Computed values

* trigonal Cr₃NbHf₂N₆ (P3m1, No. 156), at 2.5 GPa: DFT (PBEsol) cell parameter a 3.067 Å, c-axis lattice parameter 14.32 Å, density 9.821 g cm⁻³, average nearest-neighbour interatomic distance 2.110 Å, shortest Nb–neighbor distance in the first coordination shell 2.193 Å, distance from niobium to the furthest atom in its first coordination sphere 2.201 Å
* tetragonal MgZnSiAl₂ (I4mm, No. 107), +2% uniaxial strain along [110]: DFT (r2SCAN) cell parameter a 4.048 Å, c-axis lattice parameter 10.81 Å, density 3.222 g cm⁻³, average nearest-neighbour interatomic distance 2.543 Å, shortest Mg–neighbor distance in the first coordination shell 2.993 Å, distance from magnesium to the furthest atom in its first coordination sphere 3.513 Å